## WMo2Se4Te2 (No. 156), +2.4% uniaxial strain along [11-20]
SOGGA results
average electron effective mass: 0.64 m₀

## LiNb13O33 (No. 12), +2.25% shear strain between [100] and [010]
HISS results
remark: doubtful: the cells may differ in a second way, such as a distortion that only some of them made, so their differences needn't come from the stated change
theoretical electronic band gap: 4.00 eV

## In4Bi (No. 164)
MACE-MPA-0 (machine-learned potential) results
bulk elastic modulus: 32 GPa

## NaCaIrH6 (No. 129)
RPA@r²SCAN results
energy relative to the F-43m ordering: 7.657 meV/atom

## MoMn3S4 (No. 215)
r²SCAN results
remark: doubtful
net magnetization: 1.38 μ_B/atom

## Sn3S2Te4 (No. 156)
rev-vdW-DF2 results
lattice parameter a: 3.982 Å
unit-cell edge length c: 18.79 Å
density ρ: 5.990 g/cc
average distance from each atom to its closest neighbor: 2.839 Å
minimum first-shell distance around Te: 2.924 Å
largest Te–ligand distance in the first coordination shell: 2.965 Å

## InAl2P2Sb (No. 8)
r²SCAN results
ΔE_f: -0.46 eV per atom

## LaYSbBi (No. 160)
MS0 results
volume per atom: 32.7 Å^3/atom

## PdGeS (No. 29)
PET-MAD-S 1.6 (machine-learned potential) results
bulk elastic modulus: 115 GPa

## NiO2 (No. 141)
HSE results
remark: doubtful: it includes the strain energy of another functional's geometry
ΔE_f: -0.36 eV per atom

## Co4Si (I4/m), spins ferromagnetic
MVS results
density of states within about 0.4 eV of the Fermi energy: 1.081 states/eV per atom
spin polarisation in the vicinity of the Fermi level: -69.36 %
maximum site-projected spin moment: 1.656 μ_B

## CdCr2TiO6 (No. 146)
GGA-PBEsol results
net magnetization: 0.60 μ_B/atom

## Mg5HgS4Se2 (No. 156)
GGA-PBEsol results
reciprocal of the direction-averaged inverse hole effective mass: 0.444 m₀
median optical transition energy: 5.956 eV

## CdSnO2 (No. 25), at 8 GPa
r²SCAN+D3(BJ) results
lattice parameter a: 3.714 Å
b lattice parameter: 11.10 Å
unit-cell edge length c: 4.320 Å
density ρ: 7.363 g/cc
average distance from each atom to its closest neighbor: 2.126 Å
minimum first-shell distance around O: 2.108 Å

## C16H28CuN2O2 (C2/c)
HSE06+D3(BJ) results
remark: doubtful: the cells may be in different spin or electronic states, so their differences needn't come from the stated change
theoretical electronic band gap: 2.89 eV

## Hf3Nb3Pt2 (No. 25), -4.5% uniaxial strain along [010]
r²SCAN+SOC results
volume per atom: 17.8 Å^3/atom

## CuAlSTe (No. 40)
vdW-DF-cx results
remark: doubtful: it includes the strain energy of another functional's geometry
ΔE_f: -0.47 eV per atom

## NbZn2 (No. 139)
GGA-PBEsol results
theoretical electronic band gap: 0.00 eV

## Cd7S3Te4 (No. 160)
r²SCAN results
lattice parameter a: 4.435 Å
unit-cell edge length c: 76.19 Å
density ρ: 5.350 g/cc
average distance from each atom to its closest neighbor: 2.665 Å

## BaRh3Sn2 (No. 191), -2% biaxial strain in the (11-20) plane
SevenNet-0 (machine-learned potential) results
E(ε) − E(0): 8.561 meV/atom
mean biaxial stress (tension positive): -3.180 GPa

## Mn4NbPtC2 (No. 71)
MACE-MPA-0 (machine-learned potential) results
polycrystalline shear modulus in the Voigt-Reuss-Hill approximation: 90.86 GPa
modulus of elasticity (Hill average): 235.3 GPa
VRH Poisson's ratio: 0.295
v_L (polycrystal): 5.600 km s⁻¹
transverse sound velocity v_t of the polycrystalline aggregate: 3.019 km s⁻¹
θ_D from the mean sound velocity: 450.2 K

## Mn2Co2Al7 (C2/m)
MACE-MPA-0 (machine-learned potential) results
volume per atom: 13.4 Å^3/atom

## BeGeN2 (I-42d)
r²SCAN results
θ_D from the mean sound velocity: 874.1 K

## Pd2PtAuZn (No. 63)
HSE results
theoretical electronic band gap: 0.00 eV

## KNi2IO6 (No. 146)
PET-OMat-S (machine-learned potential) results
remark: not the ground state
polycrystalline shear modulus in the Voigt-Reuss-Hill approximation: 42.69 GPa
modulus of elasticity (Hill average): 112.2 GPa
C11: 175.0 GPa
C12: 84.04 GPa
C13: 56.40 GPa
C33: 165.7 GPa

## NaAlS2 (No. 160)
GGA-PBEsol results
ΔE_f: -1.14 eV per atom

## C4F6 (R-3m), at 3 GPa
PET-MAD-S 1.6+D3(BJ) (machine-learned potential) results
volume per atom: 11.1 Å^3/atom

## Mg3S2Se (P63mc), at 2 GPa
r²SCAN results
volume per atom: 23.0 Å^3/atom

## C6H4S4 (P21/c), at 4.5 GPa
DD-RSH-CAM results
theoretical minimum direct band gap: 2.265 eV

## Rb2LiNF6 (Fm-3m)
SCAN+rVV10 results
average electron effective mass: 1.93 m₀

## chalcopyrite CdGeAs2 (I-42d)
r²SCAN results
volume per atom: 25.3 Å^3/atom

## UGe3 (No. 221)
MACE-MPA-0 (machine-learned potential) results
maximum zone-centre vibrational frequency of the computational cell: 192.9 cm⁻¹